Simulation summary

Formula	System	Functional	Remark	Surface energy σ (mean of both faces, relative to the equally strained crystal and free H2O at 0 K) [J/m2]	Energy relative to the bulk monoclinic (P21/c) phase without strain and free H2O at 0 K [meV per cation]	Bulk energy change from the unstrained monoclinic (P21/c) phase to the parent crystal at the slab's strain [meV per cation]
freestanding (111)-oriented Hf$_{0.5}$Zr$_{0.5}$O$_{2}$ thin film 5 cation layers thick, cut from the ferroelectric orthorhombic Pca2_1 phase	polar axis c, Hf and Zr in alternate planes, at -3% biaxial strain, with 1 × (OH⁻ added on the positive face and H⁺ added on the negative face) per 43 Å² cell	PBEsol on r2SCAN+rVV10 geometries	not checked against measurements	0.77	332.4	126.6